Simulation summary

Formula  Symmetry  Method  Result
MgRuP  P4/nmm  r2SCAN meta-GGA  mean Bader charge (Mg) 1.61 e; mean Bader charge (Ru) -0.53 e; mean Bader charge (P) -1.08 e
Ca4Au3In  Pmm2  r2SCAN meta-GGA  interband ε2 (3 eV) 6.3; interband ε2 (5 eV) 4.8
AlCrSnO6  P42nm  r2SCAN+U  theoretical band gap 0.0 eV
K3NpV2S6  C2/m  r2SCAN meta-GGA  resistivity times mean free path along worst axis 398 ×10⁻¹⁶ Ω m²; spin polarisation of current 100 %
Li3AuO2  P42/mnm  r2SCAN meta-GGA  energy above hull 57 meV/atom; cohesive energy 3.83 eV/atom; density 5.80 g/cm³; formation energy with spin-orbit coupling -1.526 eV/atom
silver chromium disulfide  R-3m  r2SCAN meta-GGA  hole mass (in the ab plane) 1.8 m_e; hole mass (along c) 1.4 m_e
Rh3Al4  R-3m  r2SCAN meta-GGA  bulk modulus 173 GPa
Sr2Ru7O18  P-1  r2SCAN meta-GGA  mean Bader basin volume (Sr) 17.0 Å³; mean Bader basin volume (Ru) 10.2 Å³; mean Bader basin volume (O) 11.7 Å³
Tl3La2BiSe6  C2/m  r2SCAN+rVV10  electrons per atom (filled shells, Bi 6s) 2.0; band centre from the valence band top (filled shells, Bi 6s) -10.52 eV; electrons per atom (filled shells, Bi 6p) 2.2; electrons per atom (filled shells, Se 4p) 4.6; band centre from the valence band top (filled shells, Se 4p) -2.15 eV
Gd(CO3)F  P-62m  r2SCAN meta-GGA  effective density of valence states at 300 K 4.4e+20 per cm³; distance to the next valence band of its spin 0.00 eV; distance to the valence top of the other spin 0.07 eV
Ba3PtIn2  C2/c  r2SCAN meta-GGA  nearest neighbours (Pt–In) 2.77 Å; nearest neighbours (Ba–Pt) 3.20 Å
LaTaSe3  C2/m  r2SCAN meta-GGA  mean interband ε2 from 800 to 2500 nm 3.1